Computed values

Li2SrSe2 [P-3m1] by DFT-PBEsol -> direction-averaged hole mass mh (harmonic mean) 0.502 m_e, G_VRH 27.24 GPa, isotropic Young's modulus in the Voigt–Reuss–Hill (VRH) scheme 66.41 GPa, elastic stiffness constant C11 72.31 GPa, elastic stiffness constant C12 19.04 GPa
ordered Cs1.5Rb0.5AuP [Pm] by DFT (r2SCAN) -> volume 34.3 Å^3/atom